DFT results

| Crystal | Case | Method | Remark | Isotropic ²⁷Al hyperfine coupling a [MHz] | Axial ²⁷Al hyperfine coupling b (A∥ = a + 2b) [MHz] |
|---|---|---|---|---|---|
| aluminium nitride (AlN) | Sc–Ti defect pair (Sc_Al–Ti_Al), charge -1, spin 1, about Cs symmetry, nucleus: Al with 4 N at 1.85 to 1.92 Å, 3.27 Å from the atom with the most spin, mean of 2 alike | DD-PBE0 on HSE06 geometries | the isotropic part lacks core polarization | 2.83 | 0.34 |